We ran HSEsol on Yb2Ti2O7 (Fd-3m) and found that its magnetic moment per atom is 0.2 μB per atom.
We ran PBE+U on ordered scheelite-type bismuth iron molybdate (remark: in its own antiferromagnetic order) and found that its magnetic moment per atom is 0.0 μB per atom.
We ran DFT-LDA on EuZnGeS4 (Fddd) (remark: in its own antiferromagnetic order) and found that its magnetic moment per atom is 0.0 μB per atom.
We ran optB88-vdW on C40 niobium disilicide and found that its magnetic moment per atom is 0.0 μB per atom.
We ran LAK on β-pyrochlore CsOs2O6 (remark: in its own antiferromagnetic order) and found that its magnetic moment per atom is 0.0 μB per atom.
Experimentally, FeNi3 (Pm-3m) has a saturation moment per atom of 1.2 μB (Cu3Au type, 0 K, ordered state). When awaruite (FeNi3) is calculated with DFT-LDA, the magnetic moment per atom is 1.1 μB per atom.
When Co3O4 (Fd-3m) is calculated with r²SCAN+rVV10 (remark: in its own antiferromagnetic order), the magnetic moment per atom is 0.0 μB per atom.
We ran HSE on YGa (Cmcm) and found that its magnetic moment per atom is 0.1 μB per atom.
We ran GGA-PBE on Ce3Al (P6_3/mmc) and found that its magnetic moment per atom is 0.3 μB per atom.
We ran vdW-DF3-opt2 on La5Ge3 (P6_3/mcm) and found that its magnetic moment per atom is 0.0 μB per atom.